Computed values

CoRu7Mo2 (space group P3m1)
functional: PBEsol+DMFT
largest local d moment surviving at long times in the paramagnet: 0.439 Bohr magnetons
largest instantaneous d-shell moment m_inst: 1.771 Bohr magnetons
quasiparticle mass enhancement factor m*/m_b: 1.305